| crystal | space group | method | result |
|---|---|---|---|
| monoclinic O7 Ti1 V2 | C2 | r²SCAN | magnetic moment 0.00 Bohr magnetons per atom |
| EuCl2·2H2O | C2/m | r²SCAN+D3 | E_f -1.62 eV atom⁻¹ |